DFT results

vdW-DF2 predicts that K3Ag2AuAs2 [P21/m] (remark: doubtful: it includes the strain energy of another functional's geometry) has a configurational energy (C2/m ordering taken as zero) of 3.800 meV/atom.

HSE06 predicts that Hf₄CN₂ [P1, #1] (P1-type order, 75% pairs of dissimilar atoms) (remark: doubtful: it includes the strain energy of another functional's geometry) has a configurational energy (C2/m ordering taken as zero) of -22.24 meV/atom.